HgGa2SeTe3 (P1) by PET-OMat-S (machine-learned potential) → frequency of the lowest Γ-point optical mode (negative values denote imaginary frequencies) 39.44 cm⁻¹
CdHg3S3Se (R3m) by PBEsol → volume 26 Å³ per atom
B1 ZnO by GW (G0W0 from HSE06) → calculated VBM–CBM gap 3.2 eV; vs lab value: ZnO (P63mc): band gap 3.4 eV (298 K)
cubic Co-Pt compound Co₃Pt (Pm3̄m) by r2SCAN → formation enthalpy -0.1 eV atom⁻¹
tetragonal Mo-Pt compound MoPt₄ (I4/m), -0.5% biaxial strain in the (001) plane by r2SCAN → density of states within about 0.2 eV of the Fermi energy 0.875 states/eV per atom, total energy per atom referenced to zero strain 0.916 meV per atom, average in-plane stress (tensile positive) -1.937 GPa
orthorhombic scandium silicide (Sc₂Si₃) (Imm2) by PBEsol → density of states within about 0.2 eV of the Fermi energy 0.435 states/eV per atom, direction-averaged Drude plasma frequency 3.306 eV, product of resistivity and electron mean free path, averaged over directions 20.35 10⁻¹⁶ Ω m²
trigonal magnesium mercury zinc telluride (MgHgZn₂Te₄) (P3m1) by PBEsol → formation enthalpy -0.4 eV atom⁻¹
hexagonal ZnBaOPo (P6₃mc) by PBEsol → volume 26 Å³ per atom
YNiGe2 (R-3m) by HSE12 → calculated VBM–CBM gap 0.0 eV
tetragonal W-Zn-Ag compound WZn₂Ag (P4/mmm) by PET-MAD-S 1.6 (machine-learned potential) → frequency of the lowest Γ-point optical mode (negative values denote imaginary frequencies) 69.98 cm⁻¹
hexagonal gallium oxide (Ga₂O) (P6₃mc) by r²SCAN+rVV10 → volume 16 Å³ per atom
rhombohedral AlCdSbSe (R3m), -3.6% biaxial strain in the (0001) plane, other dimensions held by PBEsol0 → calculated VBM–CBM gap 1.8 eV